{"compound": "monoclinic HfO2", "space_group": "P21/c", "system": "Zr on Hf's site next to a vacancy of O, charge +1, spin 1/2, on the O site with 3 Hf at a mean 2.08 Å, about C1 symmetry, nucleus: Zr with 6 O at 2.03 to 2.24 Å, part of the defect and with the most spin", "method": "HSE", "net f spin on the atom (in its PAW sphere) [electrons]": 0.001}